First-principles data

| crystal | space group | system | method | ionization potential (IP) [eV] |
|---|---|---|---|---|
| N₄SiSnZn₂ | Pmn2₁ | (010)-oriented surface, 11.2 Å thick layer | r2SCAN meta-GGA | 5.39 |
| Ge5Si | P21/m | (010) surface, 8.0 Å film, hydrogen-capped | r²SCAN+SOC | 4.58 |